When orthorhombic Hf-Mn-Al compound HfMnAl (Imma, #74) is calculated with r2SCAN meta-GGA, the largest spin magnetic moment in an atom-centered sphere is 3.25 μB and the E(best non-AM order) − E(best AM order) is -29 meV per magnetic atom.
In the lab, FeTiO3 (R-3) shows an ordered moment of 4 μB (for Fe, approximate, neutron diffraction). When FeTiO3 (Cc) is calculated with r2SCAN+U, the largest spin magnetic moment in an atom-centered sphere is 3.40 μB, the mean spin-splitting energy over the uppermost 1 eV of the occupied bands is 0.019 eV, the mean spin splitting ⟨ΔEs⟩ of the empty bands (lowest 1 eV) is 0.029 eV and the E(best non-AM order) − E(best AM order) is 1.7 meV per magnetic atom.
When tetragonal Tl4MnCl6 (thallium manganese chloride) (P4/mnc, #128) is calculated with r2SCAN+U+rVV10, the largest spin magnetic moment in an atom-centered sphere is 4.47 μB, the mean spin-splitting energy over the uppermost 1 eV of the occupied bands is 0.014 eV, the mean spin splitting ⟨ΔEs⟩ of the empty bands (lowest 1 eV) is 0.009 eV and the E(best non-AM order) − E(best AM order) is 0.0 meV per magnetic atom.
When trigonal CuNiInF6 (copper nickel indium fluoride) (P-31c, #163) is calculated with r2SCAN+U, the largest spin magnetic moment in an atom-centered sphere is 1.73 μB.